Simulation summary

With PBEsol+D3, we obtain for BaAl2Se2Te2 in Cccm (remark: doubtful: it includes the strain energy of another functional's geometry) a formation energy per atom of -1.03 eV per atom. Calculations on Ti4InAl in #187 with MACE-MPA-0 (machine-learned potential) yield a formation energy per atom of -0.21 eV per atom. Calculations on CsKLiSb in #160 with PET-OMat-S (machine-learned potential) yield a formation energy per atom of -0.42 eV per atom. With MACE-MPA-0 (machine-learned potential), we obtain for MnReIr10 in #12 a formation energy per atom of -0.12 eV per atom. Calculations on FrRbS4 in #12 with SG4 yield a formation energy per atom of -0.52 eV per atom. With HSE, we obtain for Cu8SnSi in #83 a formation energy per atom of -0.03 eV per atom. With MS-PBEl, we obtain for BaS in #194 a formation energy per atom of -2.15 eV per atom. In the lab, BaS (Fm-3m) shows a formation enthalpy of -111.2 kcal/mol (291 K). Calculations on Sc2Cu3RhSi4 in #21 with GGA-PBEsol yield a formation energy per atom of -0.67 eV per atom.